reaction RuO(tmm)* → Ru(tmm)* + O* on Ru(10-15), tmm: trimethylenemethane by RPBE//rev-vdW-DF2 → activation barrier from the adsorbed reactant 0.71 eV
the reaction CH2C(O)CHC(CH2)O* → CH2C(O)CHC(CH)O* + H* on Rh(111) precovered with 3.0 I per nm², 1.01 nm² cell by rev-vdW-DF2 (remark: this method missed its lab check on clean surfaces' barriers) → activation barrier from the adsorbed reactant 1.05 eV, reverse activation barrier from the separately adsorbed products 0.64 eV, energy of the transition state less that on the clean surface, both relative to the gas 0.21 eV
MoCl₅(ads) → MoCl₄(ads) + Cl(ads) on the Mo(110) surface by rev-vdW-DF2 (remark: this method missed its lab check; the path may rise further; it probably has a faster way to split; only an estimate, as no saddle converged; further bonds break past the saddle; the top lies below the separated reactants or products) → activation barrier from the adsorbed reactant -0.02 eV, energy of the transition state relative to the gas-phase reactant -6.35 eV
cleavage of fluorine from surface-bound SiCl₃F, with SiCl₃ and F both staying adsorbed, on C54-TiSi₂(111) terminated by silicon by rev-vdW-DF2 (remark: this method missed its lab check; DFT didn't follow the whole path) → activation barrier from the adsorbed reactant 0.76 eV, energy of the transition state relative to the gas-phase reactant 0.39 eV
surface reaction CH₂CHCCH_ads → CHCHCCH_ads + H_ads on CoSi₂(110), Co/Si termination by rev-vdW-DF2 (remark: this method missed its lab check) → activation barrier from the adsorbed reactant 0.71 eV, energy of the transition state relative to the gas-phase reactant -2.08 eV
the reaction OSiO* → SiO* + O* on Al/Ir-terminated IrAl(110) by rev-vdW-DF2 (remark: this method missed its lab check) → activation barrier from the adsorbed reactant 1.26 eV
PH₂(ads) → PH(ads) + H(ads) on Si-terminated Mo₃Si(110) by r2SCAN+rVV10//rev-vdW-DF2 (remark: the same calculation in rev-vdW-DF2 missed its lab check) → activation barrier from the adsorbed reactant 0.22 eV
CH₃CHCH₃(ads) → CH₃CCH₃(ads) + H(ads) on the W(110) surface by RPBE//rev-vdW-DF2 → activation barrier from the adsorbed reactant 0.56 eV
splitting of surface-bound HCO into surface-bound CH and one oxygen adatom on the nickel/silicon-terminated (010) face of NiSi (b the shortest axis, c the longest) by RPBE//rev-vdW-DF2 → activation barrier from the adsorbed reactant 1.01 eV
the reaction SiF2N(CH3)2* → N(CH3)2* + SiF2* on Si-terminated tetragonal WSi2(112) by RPBE//rev-vdW-DF2 → activation barrier from the adsorbed reactant 0.53 eV
reaction Mo((CH3)3CN)(N(CH3)2)2* → Mo((CH3)3CN)(N(CH3)2)* + N(CH3)2* on Si-terminated tetragonal MoSi2(112) by rev-vdW-DF2 (remark: this method missed its lab check; the barrier may be too low, as DFT didn't follow the whole path) → activation barrier from the adsorbed reactant 0.23 eV
surface reaction NH₂_ads → NH_ads + H_ads on NiAl(110), Al/Ni termination by rev-vdW-DF2 (remark: this method missed its lab check) → activation barrier from the adsorbed reactant 0.97 eV